Simulation summary

NaMgBiO4 [No. 82], at 20 GPa by SCAN+rVV10 → volume per atom 11 A^3/atom
HfTi3Ta4Ge4 [No. 107] by PBEsol → near-Fermi-level density of states (DOS, window half-width ≈ 0.4 eV) 0.552 states/eV per atom, highest zone-center phonon frequency of the computed cell 266.7 1/cm, alloy formation enthalpy from the P4/nmm parent compounds HfTaGe and TiTaGe 8.856 meV/atom